Simulation summary

Fe3RuPt8 (C2/m) was studied in PBEsol (remark: not the ground state), where its mixing enthalpy with respect to I4/mmm RuPt2 and I4/mmm FePt2 equals 4.160 meV/atom, its Poisson's ratio (Voigt–Reuss–Hill average) equals 0.312, its longitudinal wave speed c_L in a polycrystal equals 4.768 km/s, its polycrystalline transverse sound velocity equals 2.492 km/s and its Debye temperature from elastic constants equals 343.6 K.